DFT results

Within ωB97M-V/SMD//B3LYP-D4, the second transition state in the aqueous cleavage of the B-O bond of B(OH)F-OSi(OH)3 (a cluster model of borosilicate glass) by HO2⁻ (keeping its O-O bond) (3 further explicit waters, etchant at 1 mol/L, associative path; at this point: B-O breaks) is found to have a B-O Wiberg bond order (bond to the leaving group) of 0.14, an intrinsic atomic orbital charge on the central B of 1.01 e and an intrinsic atomic orbital charge on the leaving O of -1.03 e.

The Zn-Fe pair (Zn_Si–Fe_i) in c-Si (lowest-energy configuration for each charge state) was studied in HSE06 hybrid DFT, where its transition level above valence band (0/-1) equals 0.78 eV, its pressure coefficient of the transition level's height above the valence band (0/-1) equals -13 meV/GPa and its pressure coefficient of the transition level's depth below the conduction band (0/-1) equals -5 meV/GPa.